Calculated properties

| Compound | Symmetry | System | Functional | Highest spin moment of any atom [μ_B] |
|---|---|---|---|---|
| CdZnMn₄O₈ | F222, orthorhombic | (001)-plane biaxial strain: +3% | RPBE | 3.487 |
| Mg₂Cu₂SiGeO₈ | Imm2, orthorhombic | - | PBE | 0.738 |
| Cr₄Sb₂O₉ | Pbam, orthorhombic | - | r2SCAN | 2.970 |
| YFe₄Co₂Sn₆ | Immm, orthorhombic | - | PBE | 2.250 |